Ru interstitial in a-Ru₅₀Ti₅₀, relaxed from the largest voids, site-averaged
functional: RPBE on r²SCAN geometries
remark: not checked against measurements; a learned potential made the glass; the glass settled further at some sites
solution energy relative to bulk Ru: -0.28 eV